DFT results

crystal; space group; functional; result
T′-La4Ni3O8; -; r²SCAN+U; "La RMS displacement per axis at 298 K 0.073 angstrom; Ni RMS displacement per axis at 298 K 0.088 angstrom; O RMS displacement per axis at 298 K 0.086 angstrom"
CaZnCo2F8; Cmmm, No. 65; r²SCAN+U; "Ca RMS displacement per axis at 298 K 0.102 angstrom; Zn RMS displacement per axis at 298 K 0.090 angstrom; Co RMS displacement per axis at 298 K 0.087 angstrom; F RMS displacement per axis at 298 K 0.124 angstrom"
GdTi2O5; Pbam, No. 55; r²SCAN+U; "Gd RMS displacement per axis at 298 K 0.070 angstrom; Ti RMS displacement per axis at 298 K 0.064 angstrom; O RMS displacement per axis at 298 K 0.084 angstrom"
Mn3Sn2; Pnma, No. 62; DFT (r2SCAN); "Mn RMS displacement per axis at 298 K 0.086 angstrom; Sn RMS displacement per axis at 298 K 0.089 angstrom"
K2AgP; Cmcm, No. 63; r²SCAN+rVV10; "K RMS displacement per axis at 298 K 0.156 angstrom; Ag RMS displacement per axis at 298 K 0.129 angstrom; P RMS displacement per axis at 298 K 0.127 angstrom"
CoNiSi4; P4/mmm, No. 123; DFT (r2SCAN); "Co RMS displacement per axis at 298 K 0.059 angstrom; Ni RMS displacement per axis at 298 K 0.063 angstrom; Si RMS displacement per axis at 298 K 0.065 angstrom"
Mg3P2; Ia-3, No. 206; DFT (r2SCAN); "Mg RMS displacement per axis at 298 K 0.100 angstrom; P RMS displacement per axis at 298 K 0.089 angstrom"
Ti5P3; P63/mcm, No. 193; DFT (r2SCAN); "Ti RMS displacement per axis at 298 K 0.072 angstrom; P RMS displacement per axis at 298 K 0.069 angstrom"
LaMg2TaN4; Pmn21, No. 31; DFT (r2SCAN); "La RMS displacement per axis at 298 K 0.084 angstrom; Mg RMS displacement per axis at 298 K 0.082 angstrom; Ta RMS displacement per axis at 298 K 0.065 angstrom; N RMS displacement per axis at 298 K 0.085 angstrom"
D022 TaPd3; I4/mmm, No. 139; DFT (r2SCAN); "Ta RMS displacement per axis at 298 K 0.061 angstrom; Pd RMS displacement per axis at 298 K 0.064 angstrom"
ZnBe2Se3; Cc; DFT (r2SCAN); "Zn RMS displacement per axis at 298 K 0.098 angstrom; Be RMS displacement per axis at 298 K 0.096 angstrom; Se RMS displacement per axis at 298 K 0.081 angstrom"
NiHfF6; R-3; r²SCAN+U; "Ni RMS displacement per axis at 298 K 0.083 angstrom; Hf RMS displacement per axis at 298 K 0.080 angstrom; F RMS displacement per axis at 298 K 0.122 angstrom"